{"formula": "Mo4S7Te", "sg": "R3m", "xc": "DFT (PBEsol)", "average volume per atom [A^3/atom]": 18}
{"formula": "MoIr7", "sg": "Fm-3m", "xc": "SevenNet-0 (machine-learned potential)", "K_0 [GPa]": 322}
{"formula": "Ba3Mg3SbAs2H3", "sg": "R3", "xc": "TM", "formation energy from the elements [eV per atom]": -0.9}
{"formula": "Sr2CaB2O6", "sg": "C2/m", "xc": "DFT (PBEsol)", "remark": "doubtful", "hole effective mass m_h* harmonically averaged over directions [mₑ]": 1.562}
{"formula": "Sn3GeSi6", "sg": "R3m", "xc": "HSEsol", "average volume per atom [A^3/atom]": 24}
{"formula": "Sn4C3Ge", "sg": "I-42m", "xc": "DFT (PBEsol)", "K_0 [GPa]": 103}
{"formula": "HgZn7S6Te2", "sg": "P3m1", "case": "+1% biaxial strain in the (0001) plane", "xc": "r2SCAN meta-GGA", "remark": "without LO-TO splitting", "maximum zone-center phonon frequency (no LO-TO splitting) [cm-1]": 334}
{"formula": "Mg3Pt2Au", "sg": "P4/mmm", "xc": "HSE06 hybrid DFT", "remark": "without LO-TO splitting", "maximum zone-center phonon frequency (no LO-TO splitting) [cm-1]": 318}
{"formula": "silicon disulfide", "sg": "P3221", "case": "under 4.5 GPa pressure", "xc": "HISS", "calculated minimum vertical band gap [eV]": 3.863}
{"formula": "Ti2NiAg", "sg": "P4/mmm", "case": "in the Sc2NiAg lattice", "xc": "PBEsol+DMFT", "largest lasting magnetic moment of any d shell in the paramagnetic regime [μ_B]": 0.555, "largest instantaneous d-shell moment m_inst [μ_B]": 1.745, "quasi-particle mass in units of the bare band mass": 1.534}
{"formula": "Rb3KTe2", "sg": "P-4m2", "xc": "PET-MAD-S 1.6 (machine-learned potential)", "remark": "without LO-TO splitting", "maximum zone-center phonon frequency (no LO-TO splitting) [cm-1]": 114}
{"formula": "Ba2InO4", "sg": "I4/mmm", "xc": "r2SCAN meta-GGA", "a-axis lattice constant [Å]": 4.223, "unit cell dimension c [Å]": 13.27, "crystallographic density D_x [g/cm3]": 6.365, "avg. NN distance r_NN [Å]": 2.255}
{"formula": "PbSnSTe", "sg": "P2/m", "xc": "DFT-LDA", "highest Gamma-point phonon wavenumber of the calculated cell [cm-1]": 181.5}
{"formula": "Zr2O", "sg": "P-3m1", "xc": "DFT-LDA", "density of electronic states g(E) within roughly 0.2 eV on either side of the Fermi level [states/eV per atom]": 0.335, "average v_F [10⁵ m/s]": 4.478}
{"formula": "Nb2WMoC4", "sg": "Cm", "xc": "HSE06 hybrid DFT", "calculated energy band gap [eV]": 0.0}
{"formula": "Zn3Ga2Se6", "sg": "R3", "case": "+2% [0001] uniaxial strain, lateral dimensions fixed", "xc": "PET-OMAD-S (machine-learned potential)", "E_strain [meV atom⁻¹]": 2.890, "axial stress under uniaxial loading (tensile positive) [GPa]": 1.929}
{"formula": "Sr2MgAlIn2", "sg": "Cm", "case": "+2.25% strain applied along the [010] axis", "xc": "DFT-LDA", "density of electronic states g(E) within roughly 0.2 eV on either side of the Fermi level [states/eV per atom]": 0.445}
{"formula": "Ba2ZrMnO6", "sg": "Fm-3m", "xc": "r2SCAN meta-GGA", "remark": "not the ground state; without LO-TO splitting", "maximum zone-center phonon frequency (no LO-TO splitting) [cm-1]": 749}
{"formula": "Na2Ag2ThS4", "sg": "C2/m", "xc": "r2SCAN+D4", "remark": "doubtful: it includes the strain energy of another functional's geometry", "formation energy from the elements [eV per atom]": -1.3}
{"formula": "CrPt2", "sg": "Immm", "xc": "DFT (PBEsol)", "remark": "not the ground state; doubtful", "K_0 [GPa]": 294}
{"formula": "CsMg4SbBi2", "sg": "P4/mmm", "xc": "r2SCAN meta-GGA", "remark": "doubtful", "average ε_∞": 8.430, "isotropically averaged refractive index n(λ → ∞)": 2.904}
{"formula": "Ba2SnF6", "sg": "Immm", "xc": "HSE06+BSE", "binding energy E_b of the lowest-energy direct exciton [eV]": 1.389, "photon energy of the first optically allowed exciton resonance [eV]": 4.255, "n(589 nm) with excitonic effects": 1.791}
{"formula": "W2CoCu", "sg": "Pmm2", "xc": "r2SCAN meta-GGA", "formation energy from the elements [eV per atom]": 0.3}
{"formula": "Pd7Pb", "sg": "I4/mmm", "xc": "r2SCAN meta-GGA", "formation energy from the elements [eV per atom]": -0.2}